First-principles data

When trigonal Bi4La2O9 (P-3c1, no. 165) is calculated with r2SCAN shifted to the HSE06 gap+SOC, the long-wavelength limit of the optical refractive index n_∞ is 2.37, the optical permittivity ε_opt is 5.62, the refractive index at 589 nm is 2.50, the birefringence Δn at long wavelengths is 0.063, the birefringence at a wavelength of 589 nm is 0.084 and the ν_d is 14. When orthorhombic MoMnSr2N4 (Pmmn, no. 59) is calculated with r2SCAN shifted to the HSE06 gap, the long-wavelength limit of the optical refractive index n_∞ is 2.58, the optical permittivity ε_opt is 6.67, the refractive index at 589 nm is 2.86, the birefringence Δn at long wavelengths is 0.187, the birefringence at a wavelength of 589 nm is 0.357 and the direct-transition absorption onset at α = 1 × 10⁴ cm⁻¹ is 2.22 eV.